First-principles data

PBEsol gives In2Cu3Ag [P3m1] a volume per atom of 16 Å³ per atom.

r2SCAN50 gives InSe [Pnnm] a volume per atom of 27 Å³ per atom.

GAM gives MoKCs2BrF5 [I4mm] (-3% biaxial strain in the (001) plane) a volume per atom of 25 Å³ per atom.

WC predicts that TaKN2 [I-42d] has a volume per atom of 18 Å³ per atom.

GAM predicts that MgTi [P4/nmm] has a volume per atom of 19 Å³ per atom.

PET-OMAD-S (machine-learned potential) gives GaCaBa [I4mm] a volume per atom of 34 Å³ per atom.

LDA predicts that AgAlSiTeSe3 [P1] has a volume per atom of 24 Å³ per atom.

PBEsol predicts that In4AgCu [P4/mmm] has a volume per atom of 22 Å³ per atom.

PBEsol gives RhPS [P213] a volume per atom of 15 Å³ per atom.

r²SCAN gives AuCdAlTe3 [Cm] a volume per atom of 32 Å³ per atom.

r²SCAN predicts that GaZr2N [P63/mmc] has a volume per atom of 16 Å³ per atom.

PBEsol gives InTi3O [Pm-3m] a volume per atom of 14 Å³ per atom.

PBEsol gives ordered Cd0.25Hg0.25Zn0.5Se [R3m] a volume per atom of 25 Å³ per atom.

rSCAN gives CoNbSi [F-43m] (+1.5% uniaxial strain along [111]) a volume per atom of 15 Å³ per atom.

LDA predicts that CoAuS2 [R-3m] has a volume per atom of 16 Å³ per atom.

HISS predicts that Be2SnSiAs4 [I-4] (-1.6% biaxial strain in the (110) plane) has a volume per atom of 20 Å³ per atom.